Simulation summary

ωB97X-D3(BJ) gives gaseous HSO2⁻ (singlet, anion of: hydridodioxosulfur) a stockholder (Hirshfeld) charge on S of 0.07 e, a Hirshfeld charge per O atom of -0.51 e and a stockholder (Hirshfeld) charge on H of -0.05 e. ωB97X-D3(BJ) gives gaseous SO (name: sulfur monoxide) a stockholder (Hirshfeld) charge on S of 0.20 e, a stockholder (Hirshfeld) charge on O of -0.20 e, an unpaired spin population on sulfur from Hirshfeld analysis of 1.30 and an unpaired spin population on oxygen from Hirshfeld analysis of 0.70. ωB97X-D3(BJ) gives gaseous SI⁻ (singlet, anion of: sulfur monoiodide) a stockholder (Hirshfeld) charge on S of -0.67 e and a stockholder (Hirshfeld) charge on I of -0.33 e. ωB97X-D3(BJ) predicts that gaseous SCl3 (name: sulfur trichloride) has a stockholder (Hirshfeld) charge on S of 0.25 e, a lowest Hirshfeld partial charge on any Cl atom of -0.14 e, a most positive Hirshfeld charge on a single Cl atom of 0.02 e, an unpaired spin population on sulfur from Hirshfeld analysis of 0.42, a min. Hirshfeld spin on one Cl atom of 0.04 and a maximum Hirshfeld net spin (α − β) at any one chlorine centre of 0.27. ωB97X-D3(BJ) predicts that gaseous SOI2⁺ (doublet, rearranged, cation of: diiodooxosulfur) has a stockholder (Hirshfeld) charge on S of 0.46 e, a stockholder (Hirshfeld) charge on O of -0.16 e, a Hirshfeld charge per I atom of 0.35 e, an unpaired spin population on sulfur from Hirshfeld analysis of 0.00, an unpaired spin population on oxygen from Hirshfeld analysis of -0.01 and a Hirshfeld spin on each I of 0.51. ωB97X-D3(BJ) gives gaseous SO3⁺ (doublet, cation of: sulfur trioxide) a stockholder (Hirshfeld) charge on S of 0.86 e, a lowest Hirshfeld partial charge on any O atom of 0.00 e, a most positive Hirshfeld charge on a single O atom of 0.14 e, an unpaired spin population on sulfur from Hirshfeld analysis of -0.01, a min. Hirshfeld spin on one O atom of 0.14 and a maximum Hirshfeld net spin (α − β) at any one oxygen centre of 0.72. ωB97X-D3(BJ) predicts that gaseous SO2(OH)⁺ (singlet, cation of: hydroxodioxosulfur) has a stockholder (Hirshfeld) charge on S of 0.84 e, an algebraically smallest Hirshfeld (stockholder) charge on one oxygen atom bound solely to the central sulfur of -0.07 e, a highest Hirshfeld atomic charge of a terminal oxygen bound to the central sulfur of -0.05 e and a sum of Hirshfeld atomic charges over the OH ligand of 0.27 e. ωB97X-D3(BJ) predicts that gaseous SO2(OH)⁻ (singlet, anion of: hydroxodioxosulfur) has a stockholder (Hirshfeld) charge on S of 0.19 e, an algebraically smallest Hirshfeld (stockholder) charge on one oxygen atom bound solely to the central sulfur of -0.48 e, a highest Hirshfeld atomic charge of a terminal oxygen bound to the central sulfur of -0.47 e and a sum of Hirshfeld atomic charges over the OH ligand of -0.24 e. ωB97X-D3(BJ) gives gaseous SF6 (name: sulfur hexafluoride) a stockholder (Hirshfeld) charge on S of 0.58 e and a Hirshfeld charge per F atom of -0.10 e. ωB97X-D3(BJ) predicts that gaseous SH(OEt) (name: ethoxohydridosulfur) has a stockholder (Hirshfeld) charge on S of 0.02 e, a Hirshfeld charge on the terminal H atom bonded to the central S of 0.06 e and a q_Hirshfeld(OEt) of -0.08 e. ωB97X-D3(BJ) predicts that gaseous SOF4⁺ (doublet, cation of: thionyl tetrafluoride) has a stockholder (Hirshfeld) charge on S of 0.74 e, a stockholder (Hirshfeld) charge on O of 0.10 e, a lowest Hirshfeld partial charge on any F atom of 0.01 e, a most positive Hirshfeld charge on a single F atom of 0.07 e, an unpaired spin population on sulfur from Hirshfeld analysis of 0.02 and an unpaired spin population on oxygen from Hirshfeld analysis of 0.84. ωB97X-D3(BJ) gives gaseous SCl3⁻ (singlet, anion of: sulfur trichloride) a stockholder (Hirshfeld) charge on S of 0.02 e, a lowest Hirshfeld partial charge on any Cl atom of -0.44 e and a most positive Hirshfeld charge on a single Cl atom of -0.14 e. ωB97X-D3(BJ) gives gaseous SOI2⁻ (doublet, anion of: diiodooxosulfur) a stockholder (Hirshfeld) charge on S of 0.24 e, a stockholder (Hirshfeld) charge on O of -0.27 e, a Hirshfeld charge per I atom of -0.49 e, an unpaired spin population on sulfur from Hirshfeld analysis of 0.59, an unpaired spin population on oxygen from Hirshfeld analysis of 0.37 and a Hirshfeld spin on each I of 0.02. ωB97X-D3(BJ) predicts that gaseous SF2Br⁻ (singlet, anion of: bromodifluorosulfur) has a stockholder (Hirshfeld) charge on S of 0.05 e, a lowest Hirshfeld partial charge on any F atom of -0.28 e, a most positive Hirshfeld charge on a single F atom of -0.16 e and a stockholder (Hirshfeld) charge on Br of -0.61 e. ωB97X-D3(BJ) predicts that gaseous SOF4⁻ (doublet, anion of: thionyl tetrafluoride) has a stockholder (Hirshfeld) charge on S of 0.41 e, a stockholder (Hirshfeld) charge on O of -0.39 e, a Hirshfeld charge per F atom of -0.26 e, an unpaired spin population on sulfur from Hirshfeld analysis of 0.40, an unpaired spin population on oxygen from Hirshfeld analysis of 0.00 and a Hirshfeld spin on each F of 0.15. ωB97X-D3(BJ) predicts that gaseous SFBr (name: bromofluorosulfur) has a stockholder (Hirshfeld) charge on S of 0.12 e, a stockholder (Hirshfeld) charge on F of -0.11 e and a stockholder (Hirshfeld) charge on Br of -0.01 e.